Calculated properties

Q: What does r2SCAN+rVV10 give for the band of the Mo-O stretch of O bonded to Mo (one mode per cell) at the reacting site after the step MoO2Cl2 → MoO2Cl* + Cl* on adsorbate-free Pt(111) (computational cell 1.1 nm² in area) (remark: the product may have lower forms)?
A: The mean bond length ⟨r⟩ of the stretching bonds is 1.679 Å and the Cartesian spring constant between the bonded atoms along the internuclear axis is 48.5 eV/Å².

Task: estimate the binary-encounter-Bethe (BEB) theory on G0W0 levels//ωB97X-D3(BJ) result for gaseous MeCN (name: acetonitrile) (remark: not checked against measurements).
Answer: electron ionization (EI) cross-section peak energy 81 eV

Task: estimate the DFT-r2SCAN result for an O atom (bonded to 2 Ga and 1 Zn; 2.87 Å from the defect) at an O vacancy (charge 0; the missing O was bonded to 2 Ga and 2 Zn; nearest metals Zn at 1.5 Å, Ga at 1.5 Å, Zn at 2.3 Å, Ga at 2.3 Å and Ga at 3.5 Å) in amorphous phase of In-Ga-Zn-O with 1:3:2 cation stoichiometry (remark: not checked against measurements; a learned potential made the glass; with the core hole its sign may differ).
Answer: initial-state O 1s binding energy relative to the average for oxygen in the defect-free film -0.21 eV and O 1s BE shift (initial state only, same atom, defective minus pristine) -0.38 eV

Q: What does DFT-PBEsol give for non-polar orthorhombic (Pbcn) Hf0.5Zr0.5O2 with Ge on 3.12% of the cation sites and Ce on 3.12% of the cation sites (stress-free, one quasi-random Hf15Zr15GeCeO64 cell) (remark: not checked against measurements)?
A: The minimum pseudocubic lattice parameter is 4.954 Å, the intermediate pseudocubic lattice parameter is 5.189 Å and the longest pseudocubic lattice parameter is 5.668 Å.

Q: What does DFT-HSE06 give for carbon substituting for oxygen in hexagonal lanthanum sesquioxide (P-3m1) (μ_tot(q = +6) = 0 μB, μ_tot(q = +5) = 1 μB, q = +5 in a metastable atomic configuration) (remark: it has rearranged away from the named sites; one charge is never the lowest (negative U); an unsure charge correction; such values missed their lab check)?
A: The energy released on relaxing charge state +6 from the equilibrium geometry of charge state +5 to its own is 1.14 eV and the energy released on relaxing charge state +5 from the equilibrium geometry of charge state +6 to its own is 1.16 eV.

Q: What does TASK on r2SCAN geometries give for heavily doped CdTe (F-43m) with 6.25% substitution of Cd by Li ([Li] = 9.0×10²⁰ cm⁻³) (ordered neutral dopants, r2SCAN+rVV10 lattice parameters of the pristine host, spin-orbit coupling neglected) (remark: the same calculation in HSE06 missed its lab check)?
A: The computed E_g(charged) − E_g(neutral) for the undoped host with as many holes in jellium is 0.033 eV, the blue shift of the absorption edge of the undoped host at the same hole concentration in jellium is 0.393 eV, the optical effective mass for the same hole doping modelled by a uniform neutralising background instead of dopants is 0.646 m_e and the unscreened intraband plasma energy ħω_p of the undoped host cell charged with an equal number of holes in jellium is 1.39 eV.

Task: estimate the harmonic transition-state theory on r2SCAN+rVV10//rev-vdW-DF2 result for the surface reaction CH3OH* → CH3O* + H* over Ru(10-15) in the presence of 1.8 adsorbed acac groups per nm² (1.69 nm² cell, acac: acetylacetonate) (remark: the same calculation in rev-vdW-DF2 missed its lab check on clean surfaces' barriers; the barrier may be too high, as the path starts above the reactants' lowest state).
Answer: log10 of the rate constant of the forward reaction in s⁻¹ at 200 °C 0.8, log10 of the rate constant of the forward reaction in s⁻¹ at 300 °C 3.0, log10 of the rate constant of the forward reaction in s⁻¹ at 400 °C 4.5 and log10 k_b (s⁻¹ per site, unit coverages) at 300 °C -4.0

Task: estimate the optB86b-vdW result for a bilayer of GaSe-type GaInS2 (S-In-Ga-S from the bottom) on ZrS2 sliding from AbC AbbA to AbC BccB stacking (sites labeled bottom to top, uppercase for anions and lowercase for cations, strained to the same lattice parameter) (remark: not checked against measurements).
Answer: lattice constant 3.688 Å, Δ(V_vac,top − V_vac,bottom) -15.7 mV, reversible 2D polarisation P_⊥ (half the absolute change in perpendicular dipole moment per unit area) 0.069 pC/m and peak interlayer shear stress (out of AbC AbbA stacking) 373 MPa

Task: estimate the r2SCAN+rVV10 result for a 3-atom Pd cluster on α-cristobalite SiO2(101) with 4.9 F per nm² (unreacted with the surface) (remark: this method missed its lab check; the flat form isn't level).
Answer: E(heaped or upright) − E(flat-lying) -0.27 eV

Task: estimate the LC-ωPBE-D3(BJ)/SMD//B3LYP-D4 result for the reaction of the F⁻ anion with the silicon nitride model compound Si(NH2)3-NH2 to break the Si–N bond under aqueous conditions (2 additional explicit water molecules, 1 M etchant, associative mechanism) (remark: this method missed its lab check; ωB97M-V's Si-N barriers are far below those from measured etch rates).
Answer: effective activation Gibbs energy at 25 °C (maximum rise above the lowest preceding minimum, reactants included) 74.3 kJ mol⁻¹ and log10(k_Eyring/s⁻¹) per bond at 25 °C with 1 mol/L etchant -0.2

Task: estimate the ωB97M-V//r2SCAN+rVV10 result for the reaction Mn(N2H4)2* + 2 Cl* → Mn vacancy + MnCl2(N2H4)2(g) at a top Mn atom (originally bonded to 5 Cl) on MnCl2 (10-14) (periodic surface cell, 1.58 nm² in area) (remark: not checked against measurements).
Answer: energy change on desorption of the etch product 3.35 eV

Q: What does HISS give for osmium substituting for cadmium in zinc-blende cadmium(II) telluride (F-43m) (total magnetization (μB): 0 for q = +2, 1 for q = +1) (remark: such values missed their lab check)?
A: The emission FWHM at 0 K for electron capture in charge state +2 is 0.12 eV.

Q: What does PBEsol (partly with r2SCAN force constants) + T-matrix and Boltzmann transport give for chlorine substituting for antimony in B3 aluminium antimonide (1×10²⁰ cm⁻³ neutral defects, chlorine relaxed off-site into a vacancy–interstitial-like configuration) (remark: the same calculation in r2SCAN missed its lab check; rough, as a distortion around the defect is nearly unstable)?
A: The average phonon-defect scattering rate at 0.5 THz is 0.49 ns⁻¹, the average phonon-defect scattering rate at 1 THz is 13 ns⁻¹, the average phonon-defect scattering rate at 1.5 THz is 73 ns⁻¹, the average phonon-defect scattering rate at 2 THz is 95 ns⁻¹ and the average phonon-defect scattering rate at 3 THz is 120 ns⁻¹.

Task: estimate the r2SCAN-D4 on a saddle from the learned potential OrbMol-v2 result for the gas-phase protolysis WH2Cp2 + HBr → WH2CpBr + CpH (remark: not checked against measurements; DFT didn't confirm this saddle).
Answer: singlet transition-state energy without ZPE relative to the free reactants 110.3 kJ mol⁻¹

Task: estimate the HSE06 on r2SCAN geometries result for a Ga atom (bonded to 4 O at 1.79 to 1.89 Å) in amorphous phase of In-Ga-Zn-O with 2:1:3 cation stoichiometry (non-defective cell, melt-quench realization 7) (remark: such values missed their lab check; a learned potential made the glass).
Answer: gallium-71 quadrupolar coupling C_Q 18.1 MHz

Q: What does DFT-HSE06 give for the carbon-yttrium pair (C_{O}–Y_{Hf}) in HfO2 (hafnium(IV) oxide) (Pca2_1) (charge 0, spin 1/2, on the O site with 4 Hf at a mean 2.18 Å, about C1 symmetry, nucleus: Y with 7 O at 2.16 to 3.00 Å and 1 C at 2.59 Å, part of the defect, 2.59 Å from the atom with the most spin) (remark: the electron may be partly the host's own; the isotropic part lacks core polarization)?
A: The ⁸⁹Y HFC principal value (smallest in magnitude) is -7.67 MHz, the yttrium-89 principal hyperfine coupling of intermediate magnitude is -7.86 MHz and the largest-magnitude principal value of the ⁸⁹Y hyperfine tensor is -16.4 MHz.

Task: estimate the DFT-r2SCAN result for an O atom (bonded to 3 In and 1 Zn; to 2 In and 1 Zn without the defect; 3.74 Å from the defect) at interstitial H (charge +1; as a hydroxyl; nearest metals Zn at 2.3 Å, Zn at 2.5 Å, In at 2.6 Å, In at 2.8 Å and In at 2.8 Å) in amorphous In-Ga-Zn oxide (In:Ga:Zn = 3:1:1) (remark: such values missed their lab check; a learned potential made the glass; includes a lasting rearrangement of the glass).
Answer: ¹⁷O QCC (C_Q) 3.91 MHz and EFG asymmetry parameter η 0.06

Task: estimate the HSE06 ΔSCF on r2SCAN geometries result for the aluminum-yttrium pair (Al_{Ti}–Y_{Ti}) in anatase titanium(IV) oxide (charge 0, atom: Y with 6 O at 2.11 to 2.28 Å, part of the defect) (remark: such values missed their lab check, which had only other elements).
Answer: Y 3d core-level shift with respect to Y_Ti in the -1 charge state 0.83 eV

Q: What does RPBE//r2SCAN+rVV10 give for the reaction PCl3(g) → PCl2* + Cl* (dissociative adsorption; PCl2 goes to the Ge adatom and Cl to the Ge rest atom) at an adatom and the nearest rest atom (bare Ge and bare Ge) on clean Ge(111)-2×2 with adatoms (1.66 nm² cell) (remark: r2SCAN+rVV10 missed its lab check on barriers; a barrierless path may exist)?
A: The energy barrier measured from the adsorbed state is 0.43 eV, the apparent barrier referenced to separated reactants is 0.70 eV, the reverse activation energy is 1.54 eV and the overall activation energy, largest rise from any state to a later one is 0.70 eV.

Task: estimate the HSE06 on r2SCAN geometries result for a Ga atom (bonded to 4 O; 2.77 Å from the defect) at an O vacancy holding two H (charge +2; as one H on metal and a hydroxyl; the missing O was bonded to 2 Ga and 1 Zn; nearest metals Ga at 1.6 Å, Zn at 2.7 Å, Ga at 2.8 Å, Ga at 2.8 Å and Ga at 3.1 Å) in amorphous phase of In-Ga-Zn-O with 1:2:1 cation stoichiometry (remark: such values missed their lab check; a learned potential made the glass).
Answer: gallium-71 quadrupolar coupling C_Q 28.9 MHz

Task: estimate the PBEsol + Kubo-Greenwood result for amorphous-phase Ti48Si12C40 (melt-quench model, fixed atomic positions) (remark: the same calculation in r2SCAN missed its lab check on glasses; some light atoms bonded to each other; a learned potential made the glass).
Answer: residual dc resistivity 224 μΩ·cm

Q: What does RPBE at r2SCAN's lattice give for the tantalum-hydrogen pair (Ta_{Zr}–H_{i}) in monoclinic zirconium(IV) oxide (charge -1, C1 symmetry, local vibrational mode: the 2nd highest of 3)?
A: The ν_harm is 1233 cm^-1.

Task: estimate the DFT-r2SCAN result for Sn at the coincidence interface of Mo(110) with bcc Ta(110) (one solute atom per 0.63 nm², matched at 9:8 surface cells, rotated by 19.5°, Ta strained by 1.1% and 1.1%) (remark: not checked against measurements; an idealized interface, with no sites tried inside the Ta; an atom of the conductor has entered the other material).
Answer: E_seg at the most favorable segregation site, relative to a substitutional site in bulk Mo (negative if bound) -0.10 eV

Task: estimate the RPBE result for a single chromium atom on the (0001) face of magnesium (remark: the same calculation in r2SCAN+rVV10 missed its lab check on metal adatoms).
Answer: E_ad, free-atom reference (negative for exothermic adsorption) -1.367 eV

Task: estimate the HSE06 (partly with r2SCAN force constants) + T-matrix and Boltzmann transport result for strontium at a substitutional site in diamond (carbon) (q = +1, S = 3/2, without phonon–carrier scattering, n_def = 1×10²⁰ cm⁻³) (remark: the same calculation in r2SCAN missed its lab check on dopants that give free carriers; leaves out scattering by the defect's spin or reorientation; from a small supercell, whose images affect the defect strongly).
Answer: κ_L (300 K, defect mass perturbation only) 617 W/m·K and LTC at 300 K with the defect modelled solely by changes in interatomic force constants 579 W/m·K

Q: What does DD-RSH-CAM give for Ba on Al's site in zinc-blende AlP (F-43m) (remark: a further charge may be stable; this method missed its lab check)?
A: The lower limit of the stable charge states is -1 e.

Q: What does r2SCAN+rVV10 give for a 2-atom Bi cluster on clean TiSi2(001) in the C54 structure (lowest-energy configuration found, surface reaction allowed) (remark: it reacts with the surface, and a lower structure may well be missing; the thin slab distorts; the surface is metastable, as it has a lower form)?
A: The d_min(Bi-Bi) in the cluster is 3.36 Å, the nearest-neighbor distance to a surface Si atom is 2.68 Å, the Σq_Bader over the cluster atoms is -0.56 e, the m_s of the cluster (Hirshfeld, net) is 0.0 μB and the cluster–support adhesion energy, E_adh (gas-phase cluster fixed in the adsorbed geometry as reference, positive for binding) is 5.19 eV.

Task: estimate the LAK ΔSCF on r2SCAN geometries result for a Ga atom (with a share of the trapped electrons; neighbours O at 1.82, 1.85 and 1.88 Å; nearest metal In at 2.69 Å; 4.02 Å from the defect) at interstitial H (charge -1; as a hydroxyl; nearest metals In at 2.6 Å, In at 2.6 Å, In at 2.8 Å, In at 2.9 Å and Zn at 2.9 Å) in amorphous phase of In-Ga-Zn-O with 10:1:1 cation stoichiometry (remark: not checked against measurements; a learned potential made the glass; metals trap two of the electrons, and in HSE06 such forms are almost never as stable as charge +1; includes a lasting rearrangement of the glass; without the cell's charged background, about 0.2 eV higher per unit of positive charge).
Answer: Ga 2p core-level binding energy shift relative to the Ga average in the defect-free film -0.44 eV

Q: What does DD-r2SCAN give for chromium substituting for aluminum in rhombohedral lanthanum aluminium oxide (total magnetization (μB): 2 for q = +1, 3 for q = 0) (remark: the carrier changes its orbital on the way; from an extrapolated curve; such barriers missed their lab check, and real ones can be far lower)?
A: The classical hole capture barrier at charge 0 from the configuration coordinate diagram is 0.08 eV.

Q: What does harmonic transition-state theory on RPBE//rev-vdW-DF2 give for Al(N(CH3)2)2(Cp)(a) → Al(N(CH3)2)2(a) + Cp(a) on aluminum-terminated Ni2Al3(10-11)?
A: The log10 k_b (s⁻¹ per site, unit coverages) at 300 °C is 2.5 and the log10 of the reaction probability per incident gas molecule at 300 °C is -3.1.

Task: estimate the HSE06 (partly with r2SCAN force constants) + T-matrix result for hydrogen substituting for nitrogen in c-boron nitride (relaxed off-site H, interstitial–vacancy-like configuration, defect charge -2) (remark: not checked against measurements; the defect's scattering is probably a little low; a charged defect's resonance can depend on the cell's size; from a small supercell, whose images affect the defect strongly).
Answer: lowest phonon scattering resonance frequency (sharp or broad) from phase-shift analysis 13 THz

Q: What does LAK on r2SCAN geometries give for an O atom (bonded to 3 In and 1 Zn; 3.75 Å from the defect) at an O vacancy with two H 4.3 Å away (charge 0; as two H on metals; the missing O was bonded to 4 In; the metals nearest to the vacant site are In at 2.2 Å, In at 2.7 Å, In at 2.7 Å, In at 2.9 Å and Zn at 3.0 Å) in In-Zn-O in the amorphous phase (In:Zn at. ratio 1:2) (remark: such values missed their lab check; a learned potential made the glass; includes a lasting rearrangement of the glass)?
A: The ¹⁷O QCC (C_Q) is 2.28 MHz.